Computed values

monoclinic Co(BF4)2 (cobalt(II) tetrafluoroborate) [C2/c] by r2SCAN+U+rVV10 => depth of the opposite-spin VBM below the overall VBM 0.89 eV, E_CBM(opposite spin) − E_CBM 2.16 eV
triclinic copper indium fluoride (Cu2InF6) [P-1] by r2SCAN+U => depth of the opposite-spin VBM below the overall VBM 0.78 eV, E_CBM(opposite spin) − E_CBM 0.49 eV
tetragonal magnesium cobalt aluminum oxide (Mg30CoAlO32) [P4/mmm] by r2SCAN+U => depth of the opposite-spin VBM below the overall VBM 0.70 eV, E_CBM(opposite spin) − E_CBM 0.01 eV
V3OF11 [P1] by r2SCAN+U+rVV10 => depth of the opposite-spin VBM below the overall VBM 2.22 eV, E_CBM(opposite spin) − E_CBM 0.32 eV
monoclinic nickel oxide (Ni5O6) [C2/m] by r2SCAN+U => depth of the opposite-spin VBM below the overall VBM 0.22 eV, E_CBM(opposite spin) − E_CBM 0.07 eV
Mn5(SO3)2(SO4)(OH)4·2H2O [P21/m] by r2SCAN+U => depth of the opposite-spin VBM below the overall VBM 0.28 eV, E_CBM(opposite spin) − E_CBM 0.12 eV
trigonal rubidium silver rhodium fluoride (RbAgRhF6) [P312] by r2SCAN => depth of the opposite-spin VBM below the overall VBM 0.25 eV, E_CBM(opposite spin) − E_CBM 2.45 eV
monoclinic Ti3Ni3Te2O16 [Cm] by r2SCAN+U => depth of the opposite-spin VBM below the overall VBM 0.54 eV, E_CBM(opposite spin) − E_CBM 1.64 eV
orthorhombic GdSi3N5 [P212121] by r2SCAN => depth of the opposite-spin VBM below the overall VBM 0.06 eV, E_CBM(opposite spin) − E_CBM 0.75 eV
Fe2Ti3Sn(PO4)6 [P1] by r2SCAN+U => depth of the opposite-spin VBM below the overall VBM 2.67 eV, E_CBM(opposite spin) − E_CBM 0.34 eV
NaCr(CO3)2 [R-3] by r2SCAN+U => depth of the opposite-spin VBM below the overall VBM 0.57 eV, E_CBM(opposite spin) − E_CBM 0.64 eV
monoclinic strontium plutonium chloride (SrPuCl4) [C2/c] by r2SCAN+U => depth of the opposite-spin VBM below the overall VBM 3.88 eV, E_CBM(opposite spin) − E_CBM 0.81 eV
orthorhombic potassium strontium fluoride (KSr2F6) [Immm] by r2SCAN => depth of the opposite-spin VBM below the overall VBM 0.00 eV, E_CBM(opposite spin) − E_CBM 6.15 eV
monoclinic lanthanum nickel aluminum oxide (La2NiAlO6) [C2/m] by r2SCAN+U => depth of the opposite-spin VBM below the overall VBM 0.43 eV, E_CBM(opposite spin) − E_CBM 1.71 eV
triclinic yttrium magnesium manganese oxide (Y4MgMn3O12) [P-1] by r2SCAN+U => depth of the opposite-spin VBM below the overall VBM 1.87 eV, E_CBM(opposite spin) − E_CBM 1.49 eV
rhombohedral magnesium tungsten fluoride (MgWF6) [R-3] by r2SCAN+U => depth of the opposite-spin VBM below the overall VBM 3.78 eV, E_CBM(opposite spin) − E_CBM 1.04 eV